| Crystal | Case | Theory | Maximum restoring force on the Pt atom [eV/Å] | Vertical distance risen by Pt at the point of strongest force [Å] | Emission angle with respect to the normal at the moment the platinum escapes the surface [°] | Lateral translational energy of Pt upon detachment from the surface [eV] | Total kinetic energy of the slab atoms at the moment the Pt comes clear [eV] | Maximum slab-atom displacement d_max as the Pt clears the surface [Å] |
|---|---|---|---|---|---|---|---|---|
| bare Pt(111) | recoil ejection of Pt from the surface, kick along the outward normal to the Pt atom, which has 9 Pt-Pt bonds to the surface and is outermost, 0.80 nm² cell at 0 K, one trajectory after a recoil of 7.781 eV | r2SCAN molecular dynamics | 2.96 | 1.74 | 1 | 0.00 | 0.33 | 0.27 |